First-principles data

With HSE06, we obtain for monoclinic HfZrCoAs [P21/m] a calculated band gap of 0.0 eV.